Computed values

crystal & case & method & ground-state Bader charge of Bi [e] \\
\hline
α-germanium & F interstitial next to a substitutional Bi dopant, at the measured lattice, charge 0, atom: Bi with 4 Ge at 2.68 to 2.80 Å, part of the defect & r2SCAN & 0.03 \\